Calculated properties

We ran r2SCAN on a vacant Mo site on the Mo–Si-terminated (103) surface of the C11b phase of MoSi2 (bulk-terminated surface) (remark: not checked against measurements; may include the magnetism of the slab's underside; uses lower magnetic states in which it wasn't relaxed; this ideal face wouldn't be stable in equilibrium) and found that its harmonic TST attempt frequency for the [010] hop is 79 THz and its magnitude of the imaginary phonon frequency at the diffusion saddle point, along [010] is 3.4 THz.